Simulation summary

orthorhombic GeO2 in Pna21
functional: HSE06
length of lattice vector a: 5.237 Å
lattice parameter b: 7.224 Å
c-axis length: 5.130 Å
density: 3.581 g cm⁻³
average nearest-neighbor distance: 1.738 Å
separation of the closest pair of atoms: 1.738 Å
lab value: GeO2 (phase not stated): density 4.3 g/cm³